{"formula": "Mg2SbN3", "sg": "C2/m", "case": "temperature: 300", "xc": "DFT-r2SCAN", "r2SCAN Boltzmann-transport lattice thermal conductivity κl along the best-conducting direction at room temperature [W/(m K)]": 14.90, "mean κ_lat at room temperature with no phonon–isotope scattering (r2SCAN phonon BTE) [W/(m K)]": 14.29, "relative weight of four-phonon processes in the scattering of heat-conducting phonons at room temperature (r2SCAN Boltzmann transport) [%]": 3.8, "Λ at κ_cum/κL = 0.5 (r2SCAN phonon BTE, 300 K) [nm]": 88.1, "r2SCAN phonon thermal conductivity in the a direction at room temperature from Boltzmann transport theory [W/(m K)]": 14.88, "κ_lat,b (300 K, BTE, r2SCAN) [W/(m K)]": 14.49}
{"formula": "Ca2Y2O5", "sg": "Cmce", "case": "(201) surface", "xc": "DFT-r2SCAN", "surface energy [J/m²]": 1.31}
{"formula": "Sr₄SiP₄", "sg": "P-43n, No. 218", "xc": "DFT-r2SCAN", "r2SCAN high-frequency relative permittivity": 7.32}
{"formula": "Ba₃(BO₃)P", "sg": "P6₃/mmc, No. 194", "xc": "strained cells' stresses (r2SCAN+rVV10)", "longitudinal elastic constant supplied to AMSET [GPa]": 92}